DFT results

- S-decorated O vacancy near the interface of amorphous Al2O3 on amorphous InGa3Zn2O8, distance from interface 1 into the amorphous InGa3Zn2O8: 0.3 Å: HSE06 (remark: one site in one model) net spin magnetic moment in charge state +3 1 Bohr magnetons, shortest bond length of the S atom, to O, charge state +3 1.589 angstrom, IAO charge on the sulfur atom (q = +3) 0.55 e, maximum Hirshfeld spin moment on a single atom (S), charge state +3 0.61 Bohr magnetons